Calculated properties

CH<sub>2</sub>NH<sub>2</sub> adsorbed on the Al-terminated Al<sub>3</sub>Ta(110) surface / rev-vdW-DF2 / shortest bond from adsorbate C to surface Al: 2.05 Å / shortest bond from adsorbate N to surface Al: 2.03 Å / C-H bond length within the adsorbate: 1.10 Å / C-N bond length within the adsorbate: 1.51 Å / N-H bond length within the adsorbate: 1.03 Å
gas-phase dissociation AlCpH2 → AlH2 + Cp / r²SCAN-D4//ωB97X-D3(BJ) (remark: not checked against measurements) / bond dissociation energy at 0 K: 3.25 eV